Compound, System, Functional, Remark, Result
zinc-blende boron nitride, "substitutional C on the B site paired with substitutional O on the N site, ground-state configuration in each charge state", DD-r2SCAN, not checked against measurements, transition level above valence band (0/-1) 5.97 eV; pressure coefficient of the transition level's height above the valence band (0/-1) 28 meV/GPa; pressure coefficient of the transition level's depth below the conduction band (0/-1) -24 meV/GPa
hydroxylated m-HfO2(-111) with 2.3 terminal and 2.3 bridging OH groups per nm², "band of the bend of OH bonded to two Hf (the 3rd highest in wavenumber of 4 such; one mode per cell) at the reacting site after the step O-H* + Si(nPr)Cl3 → O-Si(nPr)Cl2* + HCl, 1.3 nm² per periodic cell", rev-vdW-DF2, such values missed their lab check in r2SCAN+rVV10; the product may have lower forms, harmonic wavenumber 829 cm-1
aqueous ligand substitution [TeO(OH)2(H2O)] + H3PO4 → [Te(H2PO4)(OH)3] + H2O, "ligand, in any protonation state: phosphate", ωB97M-V/SMD//B3LYP-D4 with no outer waters, "not checked against measurements, and ωB97M-V/SMD's mean absolute error on binding constants is 9.3 log units", log10 of the equilibrium constant at 25 °C 4.1; standard Gibbs energy of reaction at 25 °C -23.4 kJ/mol
F-Si(110) surface with each top Si atom singly terminated, "etch step (*Si)(*SiF)SiF2 + F2(g) → (*Si)SiF3 + *SiF2 (F2 breaking the Si-Si chain bond; once the site has reacted with 1 F2), A_cell = 1.25 nm²", transition-state theory on HSE06-D3(BJ)//r2SCAN+rVV10 with a ωB97M-V cluster correction, "r2SCAN+rVV10 missed its lab check on barriers; a lower path may exist; for an etchant aimed at that atom, though a free one may go elsewhere", "log10 of the rate of crossing the barrier in s⁻¹ (from the gas at 1 Torr, per free site, 25 °C) 0.8; log10 of the rate of crossing the barrier in s⁻¹ (from the gas at 1 Torr, per free site, 250 °C) 1.9; log10 of the rate of crossing the barrier in s⁻¹ (from the gas at 1 Torr, per free site, 600 °C) 2.7; log10 of the rate constant of crossing the barrier in s⁻¹ (from the adsorbed state, 25 °C) 8.6"